First-principles data

formula, space group, system, theory, remark, surface energy σ [J m⁻²]
calcium aluminum telluride CaAl2Te4, I422, "(100) slab, 8.0 Å film", PET-MAD-S 1.6 (machine-learned potential), -, 0.12
Ti-Au-Al compound Ti3Au4Al, I4/mmm, "(100) slab, 8.8 Å film", GGA-PBEsol, -, 1.55
Sc3Ir2Co, Cmmm, "(010) surface, 6.7 Å film", PET-OMat-S (machine-learned potential), -, 1.72
W-Ru-Zn compound WRu2Zn, P4/mmm, "(110) slab, 8.6 Å film", HISS, doubtful: it includes the strain energy of another functional's geometry, 2.85
titanium indium sulfide Ti2InS, R3m, "(11-20) slab, 6.7 Å film", GGA-PBEsol, -, 1.38
Ta-Ru-Zn compound Ta4Ru5Zn, P4/mmm, "(110) slab, 6.7 Å film", GGA-PBEsol, -, 2.43
Sc-Ti-Co compound ScTiCo2, Fm-3m, "(110) slab, 4.3 Å film", GGA-PBEsol, -, 1.71
La3NPBi, P21/m, "(010) surface, 8.6 Å film", HSE06, doubtful: it includes the strain energy of another functional's geometry, 0.91
Ti2Ta5, I4/mmm, "(100) surface, 4.9 Å film", GGA-PBEsol, -, 2.41
barium iodide BaI4, P-1, "(100) slab, 17.2 Å film", r²SCAN, -, 0.15
Mn-Pt-Zn compound Mn2Pt5Zn, Pbam, "(100) slab, 10.9 Å film", GGA-PBEsol, -, 2.37
BaPdSi, P213, "(001) surface, 6.6 Å film", MACE-MPA-0 (machine-learned potential), -, 0.79